DFT results

trigonal Zr₆CO₂ (P-31m, #162)
functional: GGA-PBEsol
stiffness matrix element C33: 288.3 GPa
stiffness matrix element C44: 59.80 GPa
isotropic Poisson ratio (VRH): 0.320
polycrystalline longitudinal elastic wave velocity vl: 6.176 km/s
polycrystalline shear wave velocity: 3.175 km/s
Debye temperature (elastic): 421.9 K

Y3ScC2Se2 (P3m1)
functional: GGA-PBEsol
stiffness matrix element C33: 222.4 GPa
stiffness matrix element C44: 78.48 GPa
isotropic Poisson ratio (VRH): 0.227
polycrystalline longitudinal elastic wave velocity vl: 6.131 km/s
polycrystalline shear wave velocity: 3.646 km/s
Debye temperature (elastic): 452.7 K

tetragonal ZrW₂MoN₂ (P4mm, #99)
functional: GGA-PBEsol
stiffness matrix element C33: 280.4 GPa
stiffness matrix element C44: 92.83 GPa
isotropic Poisson ratio (VRH): 0.346

rhombohedral Ga₁₃N₂ (R-3m, #166)
functional: GGA-PBEsol
stiffness matrix element C33: 145.1 GPa
stiffness matrix element C44: 25.84 GPa
highest zone-center phonon frequency of the computed cell: 548.6 1/cm
isotropic Poisson ratio (VRH): 0.309
polycrystalline longitudinal elastic wave velocity vl: 4.569 km/s
polycrystalline shear wave velocity: 2.404 km/s